Computed values

compound & symmetry & method & result \\
\hline
BaSrLiRuO$_{6}$ & F$\bar{4}$3m & r²SCAN+rVV10 & formation energy -2.13 eV per atom \\
Y$_{2}$CN$_{2}$O$_{2}$ & P6$_{3}$/mmc & PBEsol & bulk modulus B 130 GPa \\
BaCuSO & Pmmm & r²SCAN+D3(BJ)-ATM & formation energy -1.34 eV per atom \\
Fe$_{2}$Ga & P$\bar{3}$m1 & r2SCAN & magnetization M 1.67 μ_B/atom \\